DFT results

- La_Hf–V_O pair at the 180° (010) DW in polar o-phase Hf0.5Zr0.5O2 (Pca2_1), with the tetragonal pattern reversed and the polar layers in register, which is locally Pbca, cations ordered in planes that alternate along c, charge +1, defect at (0, 0, 0) and (-0.25, -0.25, 0.25) of the non-polar parent's cell, 3-fold O site, one defect per 53 Å² of wall: r2SCAN+rVV10 (remark: the defect changes its form as the wall passes) minimum La bond length in the lower-energy domain 2.27 Å, Bader charge on La in the energetically favored domain 2.11 e
- La in place of Hf paired with a vacancy of O at the 180° domain wall on (100) in polar orthorhombic (Pca21) HfO2, with the tetragonal pattern reversed and the polar layers in register, charge +1, defect at (0, 0, 0) and (-0.25, -0.25, -0.25) of the non-polar parent's cell, 3-fold O site, one defect per 51 Å² of wall: r2SCAN+rVV10 (remark: the defect changes its form as the wall passes) minimum La bond length in the lower-energy domain 2.29 Å, Bader charge on La in the energetically favored domain 2.14 e
- La in place of Zn at the 180° domain wall on (21-30) in wurtzite ZnO, an IDB* with a kink every 2½ cells, whose step moves those kinks, charge +1, one defect per 89 Å² of wall: r2SCAN+rVV10 shortest bond length of La at its most favorable position at the domain wall 2.24 Å, Bader charge on La at the lowest-energy domain-wall site 2.07 e, minimum La bond length in the lower-energy domain 2.25 Å, Bader charge on La in the energetically favored domain 2.06 e